Formula & System & Functional & Remark & Result \\
\hline
O-deficient site (V_O) with 2 H added, close to the a-HfO$_{2}$/a-InGa$_{3}$Zn$_{2}$O$_{8}$ interface & in the amorphous HfO$_{2}$, 5.8 Å away from interface 1 & HISS & one site in one model; a lower structure may be missing; not checked against measurements & binding energy of 2 H relative to free atoms (positive = bound), in charge state +2 before and after 4.84 eV; total detachment energy of 2 H to free atoms, Fermi level at the conduction band edge of amorphous InGa$_{3}$Zn$_{2}$O$_{8}$ 4.84 eV \\
O-deficient site (V_O) with 2 H added, close to the a-SiO$_{2}$/a-InGaZnO$_{4}$ interface & in the amorphous InGaZnO$_{4}$, 0.8 Å away from interface 1 & HISS & one site in one model; a lower structure may be missing; the passivant doesn't stay bonded at the defect; includes a wider rearrangement of the stack; an unsure charge correction; its depth differs with its charge; not checked against measurements & binding energy of 2 H relative to free atoms (positive = bound), with the Fermi level at the valence band maximum of amorphous InGaZnO$_{4}$ 12.48 eV; binding energy of 2 H relative to free atoms (positive = bound), with the Fermi level at midgap of amorphous InGaZnO$_{4}$ 8.92 eV \\
Si vacancy with added 2 H near the interface of SiO2 on Si(001) (model 3) & z = 3.4 Å into Si, with z = 0 at interface 1 & HSE06 & one site in one model; a nearby site is lower; a lower state of another sort isn't counted; includes a wider rearrangement of the stack; not checked against measurements & binding energy of 2 H relative to free atoms (positive = bound), in charge state 0 before and after 5.81 eV; binding energy (positive if bound) relative to 2 free H atoms (Fermi level at the VBM of Si) 5.82 eV; binding energy (positive if bound) relative to 2 free H atoms (Fermi level at mid-gap of Si) 5.81 eV \\
vacant O site with 2 hydrogen atoms introduced, located close to where amorphous Al$_{2}$O$_{3}$ meets the (001) face of bixbyite In$_{2}$O$_{3}$ & in the amorphous Al$_{2}$O$_{3}$, 5.2 Å away from interface 1 & r2SCAN & one site in one model; a nearby site is lower; a lower state of another sort isn't counted; a lower structure may be missing; the passivant doesn't stay bonded at the defect; includes a wider rearrangement of the stack; not checked against measurements & binding energy (positive if bound) relative to 2 free H atoms (Fermi level at the VBM of bixbyite In2O3) 9.88 eV; binding energy (positive if bound) relative to 2 free H atoms (Fermi level at mid-gap of bixbyite In2O3) 8.21 eV \\
O-deficient site (V_O) with 2 H added, close to the a-HfO$_{2}$/a-InGaZnO$_{4}$ interface & in the amorphous InGaZnO$_{4}$, 6.3 Å away from interface 1 & HSE06 & one site in one model; includes a wider rearrangement of the stack; the passivant doesn't stay bonded at the defect; not checked against measurements & total detachment energy of 2 H to free atoms, Fermi level at the conduction band edge of amorphous InGaZnO$_{4}$ 5.27 eV \\
O-deficient site (V_O) with 2 H added, close to the a-HfO$_{2}$/a-InGaZn$_{4}$O$_{7}$ interface & in the amorphous InGaZn$_{4}$O$_{7}$, 0.9 Å away from interface 2 & HISS & one site in one model; includes a wider rearrangement of the stack; not checked against measurements & total detachment energy of 2 H to free atoms, Fermi level at the conduction band edge of amorphous InGaZn$_{4}$O$_{7}$ 5.64 eV \\
In-deficient site (V_In) with 2 H added, close to the a-Al$_{2}$O$_{3}$/a-In$_{3}$GaZn$_{2}$O$_{8}$ interface & in the amorphous In$_{3}$GaZn$_{2}$O$_{8}$, 2.3 Å away from interface 1 & r2SCAN & one site in one model; includes a wider rearrangement of the stack; not checked against measurements & binding energy of 2 H relative to free atoms (positive = bound), in charge state +2 before and after 9.33 eV; binding energy of 2 H relative to free atoms (positive = bound), in charge state -1 before and after 9.12 eV; binding energy of 2 H relative to free atoms (positive = bound), with the Fermi level at the valence band maximum of amorphous In$_{3}$GaZn$_{2}$O$_{8}$ 9.40 eV; total detachment energy of 2 H to free atoms, Fermi level at the conduction band edge of amorphous In$_{3}$GaZn$_{2}$O$_{8}$ 8.72 eV \\
O-deficient site (V_O) with 2 H added, close to the a-Al$_{2}$O$_{3}$/a-InGaZnO$_{4}$ interface & in the amorphous Al$_{2}$O$_{3}$, 1.4 Å away from interface 2 & r2SCAN & one site in one model; not checked against measurements & binding energy of 2 H relative to free atoms (positive = bound), in charge state 0 before and after 5.10 eV \\